First-principles data

Sc2Cr2O7 in C2/m; r2SCAN+U; Sc 3d orbital occupancy per atom 1.1; scandium 3d band centre (filled states only, valence band top at zero) -3.90 eV; Cr 3d orbital occupancy per atom 3.9; chromium 3d band centre (filled states only, valence band top at zero) -3.36 eV; O 2p orbital occupancy per atom 4.9; oxygen 2p band centre (filled states only, valence band top at zero) -3.47 eV
AuCu3-type UGe3; DFT-r2SCAN; U 6d orbital occupancy per atom 3.0; DOS-weighted average of E − E_F over occupied U 6d states -4.38 eV; U 5f orbital occupancy per atom 3.1; DOS-weighted average of E − E_F over occupied U 5f states -1.06 eV; Ge 4s orbital occupancy per atom 1.3; DOS-weighted average of E − E_F over occupied Ge 4s states -8.32 eV
YNi2GaSi in P4/nmm; DFT-r2SCAN; Ga 4p orbital occupancy per atom 2.4; DOS-weighted average of E − E_F over occupied Ga 4p states -3.22 eV; Si 3p orbital occupancy per atom 3.1; DOS-weighted average of E − E_F over occupied Si 3p states -3.48 eV
LiAc2BiS5 in Cmc21; DFT-r2SCAN; S 3p orbital occupancy per atom 4.7; sulfur 3p band centre (filled states only, valence band top at zero) -1.90 eV
ScNiIn in P-62m; DFT-r2SCAN; In 5p orbital occupancy per atom 2.6; DOS-weighted average of E − E_F over occupied In 5p states -2.65 eV
Na3HoCl6 in P21/c; r2SCAN+rVV10; Ho 5d orbital occupancy per atom 1.7; Cl 3p orbital occupancy per atom 5.6; chlorine 3p band centre (filled states only, valence band top at zero) -1.08 eV
Cu4Au5Ge in P4/mmm; DFT-r2SCAN; Cu 3d orbital occupancy per atom 9.8; DOS-weighted average of E − E_F over occupied Cu 3d states -2.51 eV; Au 5d orbital occupancy per atom 9.7; DOS-weighted average of E − E_F over occupied Au 5d states -4.77 eV; Ge 4s orbital occupancy per atom 1.8; DOS-weighted average of E − E_F over occupied Ge 4s states -7.69 eV
CuAu4 in I4/mmm; DFT-r2SCAN; Cu 3d orbital occupancy per atom 9.8; DOS-weighted average of E − E_F over occupied Cu 3d states -2.54 eV; Au 5d orbital occupancy per atom 9.8; DOS-weighted average of E − E_F over occupied Au 5d states -4.41 eV
Ta5AlGe2 in I4/mcm; DFT-r2SCAN; Ge 4p orbital occupancy per atom 2.9; DOS-weighted average of E − E_F over occupied Ge 4p states -4.33 eV
Ni2S3 in R-3; DFT-r2SCAN; Ni 3d orbital occupancy per atom 8.5; DOS-weighted average of E − E_F over occupied Ni 3d states -2.89 eV; S 3p orbital occupancy per atom 4.5; DOS-weighted average of E − E_F over occupied S 3p states -4.02 eV
Y12Cu6Ga in Im-3; DFT-r2SCAN; Ga 4p orbital occupancy per atom 2.8; DOS-weighted average of E − E_F over occupied Ga 4p states -1.55 eV
Li2SrGeO4 in P3121; DFT-r2SCAN; Ge 4s orbital occupancy per atom 0.5; germanium 4s band centre (filled states only, valence band top at zero) -5.80 eV; Ge 4p orbital occupancy per atom 1.0; germanium 4p band centre (filled states only, valence band top at zero) -3.03 eV; O 2p orbital occupancy per atom 5.2; oxygen 2p band centre (filled states only, valence band top at zero) -1.36 eV
TiFeIrSn in F-43m; DFT-r2SCAN; Sn 5s orbital occupancy per atom 1.3; DOS-weighted average of E − E_F over occupied Sn 5s states -9.10 eV; Sn 5p orbital occupancy per atom 3.1; DOS-weighted average of E − E_F over occupied Sn 5p states -4.37 eV
YWGe3 in P63/mmc; DFT-r2SCAN; Ge 4p orbital occupancy per atom 2.8; DOS-weighted average of E − E_F over occupied Ge 4p states -4.17 eV
BaSiP2 in I-42d; r2SCAN+rVV10; Ba 5p orbital occupancy per atom 6.0; barium 5p band centre (filled states only, valence band top at zero) -13.41 eV; Si 3p orbital occupancy per atom 2.5; P 3p orbital occupancy per atom 4.2; phosphorus 3p band centre (filled states only, valence band top at zero) -2.57 eV
ordered Ta0.75Nb0.25Mn2 in P3m1; DFT-r2SCAN; Ta 5d orbital occupancy per atom 4.1; DOS-weighted average of E − E_F over occupied Ta 5d states -2.17 eV; Nb 4d orbital occupancy per atom 4.4; DOS-weighted average of E − E_F over occupied Nb 4d states -2.09 eV; Mn 3d orbital occupancy per atom 5.7; DOS-weighted average of E − E_F over occupied Mn 3d states -2.82 eV
Ba2CuAs2 in C2/m; r2SCAN+rVV10; Ba 5p orbital occupancy per atom 6.0; DOS-weighted average of E − E_F over occupied Ba 5p states -13.94 eV; Cu 3d orbital occupancy per atom 9.8; DOS-weighted average of E − E_F over occupied Cu 3d states -3.30 eV; As 4s orbital occupancy per atom 1.8; DOS-weighted average of E − E_F over occupied As 4s states -10.58 eV
Y2Pd2Zn3 in C2/m; DFT-r2SCAN; Y 4d orbital occupancy per atom 2.3; DOS-weighted average of E − E_F over occupied Y 4d states -2.34 eV; Pd 4d orbital occupancy per atom 9.4; DOS-weighted average of E − E_F over occupied Pd 4d states -3.57 eV; Zn 3d orbital occupancy per atom 10; DOS-weighted average of E − E_F over occupied Zn 3d states -7.41 eV
MnInF5 in C2/c; r2SCAN+U; Mn 3d orbital occupancy per atom 5.1; manganese 3d band centre (filled states only, valence band top at zero) -1.80 eV; In 5s orbital occupancy per atom 0.4; indium 5s band centre (filled states only, valence band top at zero) -7.01 eV; In 5p orbital occupancy per atom 0.5; indium 5p band centre (filled states only, valence band top at zero) -5.18 eV
Y2SiB3 in Fmmm; DFT-r2SCAN; Y 4d orbital occupancy per atom 2.1; DOS-weighted average of E − E_F over occupied Y 4d states -2.75 eV; Si 3p orbital occupancy per atom 2.6; DOS-weighted average of E − E_F over occupied Si 3p states -3.72 eV; B 2p orbital occupancy per atom 2.5; DOS-weighted average of E − E_F over occupied B 2p states -3.65 eV
BaRhV2O8 in P-3; DFT-r2SCAN; O 2p orbital occupancy per atom 4.8; oxygen 2p band centre (filled states only, valence band top at zero) -3.07 eV
Ti6TaFe5 in Immm; DFT-r2SCAN; Ti 3d orbital occupancy per atom 2.9; DOS-weighted average of E − E_F over occupied Ti 3d states -1.72 eV; Ta 5d orbital occupancy per atom 4.4; DOS-weighted average of E − E_F over occupied Ta 5d states -1.59 eV; Fe 3d orbital occupancy per atom 6.9; DOS-weighted average of E − E_F over occupied Fe 3d states -2.03 eV
Bi3ScO6 in R-3; DFT-r2SCAN; Bi 6s orbital occupancy per atom 1.7; bismuth 6s band centre (filled states only, valence band top at zero) -8.25 eV; Bi 6p orbital occupancy per atom 1.4; bismuth 6p band centre (filled states only, valence band top at zero) -3.67 eV; Sc 3d orbital occupancy per atom 1.2; scandium 3d band centre (filled states only, valence band top at zero) -2.97 eV
Y3Pt2Al9 in Immm; DFT-r2SCAN; Y 4d orbital occupancy per atom 2.2; DOS-weighted average of E − E_F over occupied Y 4d states -2.21 eV; Pt 5d orbital occupancy per atom 9.0; DOS-weighted average of E − E_F over occupied Pt 5d states -4.19 eV; Al 3p orbital occupancy per atom 2.2; DOS-weighted average of E − E_F over occupied Al 3p states -3.30 eV